Q: What does r²SCAN+rVV10 give for Rb2SnP2 in Ibam?
A: The electron effective mass for density of states calculations is 2.9 mₑ, the effective density of states for electrons at T = 300 K is 1.2e+20 per cm³, the gap to the next-higher conduction band is 0.03 eV, the effective mass of a hole (m*_h) is 1.4 mₑ, the hole density-of-states effective mass is 1.6 mₑ and the N_v at 300 K is 4.9e+19 per cm³.

Q: What does r2SCAN give for SrMg₅Ga₂ in Immm?
A: The interband part of Im ε(ω) at a photon energy of 3 eV is 12 and the interband part of Im ε(ω) at a photon energy of 5 eV is 2.2.